Calculated properties

Calculations on baddeleyite-type TaNO (uniaxial [001] strain of -3.6%) with GLLB-SC (remark: doubtful) yield a hole mass (harmonic mean over directions) of 1.228 m_e.
With GLLB-SC, we obtain for WMo3Se3Te5 [P3m1] (remark: doubtful) a hole mass (harmonic mean over directions) of 1.075 m_e.
With r2SCAN+rVV10, we obtain for Ba3HfTi2O9 [P4mm] (uniaxial [001] strain of -3%) (remark: doubtful) a hole mass (harmonic mean over directions) of 1.268 m_e.
Calculations on calcite-type gallium borate (-1.2% equibiaxial strain in (0001)) with r2SCAN (remark: doubtful) yield a hole mass (harmonic mean over directions) of 1.778 m_e.
Calculations on Pb2HfTiO6 [P4/mmm] with PBEsol yield a hole mass (harmonic mean over directions) of 0.430 m_e.
With LDA, we obtain for ordered PbS0.25Se0.75 [Pmm2] (remark: doubtful: the gap is so narrow that the bands may be inverted) a hole mass (harmonic mean over directions) of 0.106 m_e.
With r2SCAN, we obtain for AuScO2 [R-3m] a hole mass (harmonic mean over directions) of 0.436 m_e.
With PBE, we obtain for Li2TaNbO6 [R3] ([0001]–[1-100] shear strain: +1.2%) (remark: doubtful) a hole mass (harmonic mean over directions) of 1.775 m_e.
Calculations on TaNb2VO10 [Pm] (uniaxial [010] strain of -1%) with PBEsol yield a hole mass (harmonic mean over directions) of 2.801 m_e, an energy relative to the unstrained cell of 1.001 meV/atom and a uniaxial stress, positive in tension of -2.213 GPa.
Calculations on silica (SiO2) [Pna2_1] (-3% equibiaxial strain in (001)) with vdW-DF2 (remark: doubtful) yield a hole mass (harmonic mean over directions) of 4.913 m_e.
With PBEsol, we obtain for YInN2 [R-3m] a hole mass (harmonic mean over directions) of 0.651 m_e, a shear modulus (Hill average) of 86.04 GPa, a Young's modulus (Hill average) of 221.3 GPa, an elastic constant C11 of 327.7 GPa and an elastic constant C12 of 110.3 GPa.
Calculations on LaTiNO2 [Pmma] (at 10 GPa) with PBE yield a hole mass (harmonic mean over directions) of 0.444 m_e.
With GFN1-xTB (tight binding), we obtain for ordered Si2.5Ge0.5N4 [Pm] (uniaxial [010] strain of +1.2%) a hole mass (harmonic mean over directions) of 1.835 m_e, an energy relative to the unstrained cell of 1.594 meV/atom and a uniaxial stress, positive in tension of 3.667 GPa.
With r2SCAN+D3(BJ), we obtain for LiCuS [F-43m] a hole mass (harmonic mean over directions) of 0.530 m_e, a shear modulus (Hill average) of 46.90 GPa, a Young's modulus (Hill average) of 117.2 GPa, an elastic constant C11 of 128.6 GPa and an elastic constant C12 of 52.59 GPa.
With PBE, we obtain for Zn4WO7 [F-43m] a hole mass (harmonic mean over directions) of 1.984 m_e.
Calculations on Y4HfZrO10 [Amm2] with PBE yield a hole mass (harmonic mean over directions) of 1.683 m_e.